Computed values

Task: estimate the DFT-HSE06 result for CuPN2 in I-42d (-0.8% biaxial strain in the (100) plane).
Answer: calculated band gap 3.32 eV

Task: estimate the evGW0@r2SCAN result for tetragonal InCu2BTe4 in I-4.
Answer: calculated smallest direct gap 1.441 eV

Q: What does DFT-HSE06 give for rhombohedral ordered Sc0.25Al0.75N in R3m (under biaxial strain of -0.75% in the (11-20) plane)?
A: The volume is 11.2 Å³/atom.

Task: estimate the DFT-PBEsol result for orthorhombic Ta3Ni2Pt3Co in Imm2 (remark: doubtful: the cell isn't fully relaxed).
Answer: volume 14.9 Å³/atom

Q: What does DFT (LDA) give for tetragonal In5Fe in I4/mcm (remark: doubtful: it includes the strain energy of another functional's geometry)?
A: The formation energy is 0.13 eV/atom.

Q: What does DFT-r2SCAN give for orthorhombic GaZn2AgO4 in Aem2?
A: The density is 6.090 g/cm³, the mean distance to the nearest neighbour is 1.936 Å, the lattice constant a is 6.587 Å, the lattice constant b is 6.486 Å and the lattice constant c is 9.505 Å.

Q: What does PET-OMAD-S (machine-learned potential) give for trigonal AlIn5As4Sb2 in P3m1 (remark: without LO-TO splitting)?
A: The highest zone-center phonon frequency is 344 cm-1.

Task: estimate the DFT-PBEsol result for tetragonal RhZnTi4 in P4/nmm (under uniaxial strain of +1.5% in the [110] direction).
Answer: density of states within about 0.4 eV of the Fermi level 0.747 states/eV per atom, energy relative to the unstrained cell 1.416 meV/atom and uniaxial stress, positive in tension 2.327 GPa